DFT (r2SCAN) predicts that an O atom (bonded to 2 In, 1 Ga and 1 Zn; 2.41 Å from the defect) at an O vacancy (charge +2; the missing O was bonded to 2 In and 2 Zn; nearest metals In at 2.0 Å, Zn at 2.2 Å, Zn at 2.3 Å, Ga at 3.4 Å and Ga at 3.8 Å) in InGaZnO4 in a low-density amorphous state at 5.24 g/cm³ (remark: such values missed their lab check; a learned potential made the glass; includes a lasting rearrangement of the glass) has a quadrupole coupling C_Q of ¹⁷O of 3.55 MHz and a field-gradient asymmetry η of 0.66.